First-principles data

Q: What does HISS give for a defect pair of a tin atom occupying a gallium lattice site and a nitrogen vacancy defect in gallium nitride (net spin moment: 0 μB for charge +2, 1 μB for charge +1)?
A: The mass-weighted displacement ΔQ between the charge states (+2/+1) is 2.56 amu^½ Å and the largest displacement of an atom between the charge states (+2/+1) is 0.15 Å.

Task: estimate the HISS result for a scandium atom occupying a hafnium lattice site in monoclinic hafnium oxide (net spin moment: 1 μB for charge 0, 0 μB for charge -1) (remark: the same atoms are lower as another defect).
Answer: mass-weighted displacement ΔQ between the charge states (0/-1) 3.19 amu^½ Å and largest displacement of an atom between the charge states (0/-1) 0.17 Å

Task: estimate the HISS result for Be on C's site in 4H-SiC [P63mc] (on the quasi-cubic site of C, net spin 2 μB at charge +2 and 3 μB at charge +1, in a metastable form at charge +2) (remark: it has rearranged away from the named sites; one charge is never the lowest (negative U)).
Answer: mass-weighted displacement ΔQ between the charge states (+2/+1) 6.00 amu^½ Å and largest displacement of an atom between the charge states (+2/+1) 1.80 Å

Q: What does DD-r2SCAN give for a silicon vacancy defect in zinc-blende Si0.5Ge0.5 (ordered alloy, total magnetic moment 3 μB for q = -1 and 2 μB for q = -2) (remark: the spin is unsure)?
A: The mass-weighted displacement ΔQ between the charge states (-1/-2) is 3.18 amu^½ Å and the largest displacement of an atom between the charge states (-1/-2) is 0.15 Å.

Q: What does HSE06 hybrid DFT give for a ruthenium atom occupying an aluminum lattice site in alpha-alumina [R-3c] (net spin moment: 3 μB for charge +2, 2 μB for charge +1)?
A: The mass-weighted displacement ΔQ between the charge states (+2/+1) is 0.93 amu^½ Å and the largest displacement of an atom between the charge states (+2/+1) is 0.08 Å.

Task: estimate the HSE06 hybrid DFT result for O interstitial near the amorphous SiO2/amorphous InGaZnO4 interface (host a-SiO2, depth from interface 2: 1.6 Å, bonded neighbors: 2 O at q = +2, 2 Si at q = -2) (remark: one site in one model; one charge is only metastable; its depth differs with its charge; this method missed its lab check; includes rebonding).
Answer: mass-weighted displacement ΔQ between the charge states (+2/+1) 6.8 amu^½ Å

Task: estimate the r2SCAN meta-GGA result for Ru on Zr's site in monoclinic ZrO2 [P21/c] (net spin 1 μB at charge -3 and 0 μB at charge -4, in a metastable form at charge -3) (remark: one charge is never the lowest (negative U)).
Answer: mass-weighted displacement ΔQ between the charge states (-3/-4) 7.73 amu^½ Å and largest displacement of an atom between the charge states (-3/-4) 0.95 Å

Task: estimate the r2SCAN meta-GGA result for Mg on Si's site next to Sn on Si's site in alpha-quartz SiO2 [P3221] (net spin 1 μB at charge +1 and 0 μB at charge 0) (remark: it has rearranged away from the named sites; the same atoms are lower as another defect).
Answer: mass-weighted displacement ΔQ between the charge states (+1/0) 4.54 amu^½ Å and largest displacement of an atom between the charge states (+1/0) 0.52 Å